Calculated properties

Calculations on CuTa (space group Cmcm) with GGA-PBE yield an electronic DOS in a window of about ±0.2 eV centered on the Fermi energy of 0.705 states/eV per atom.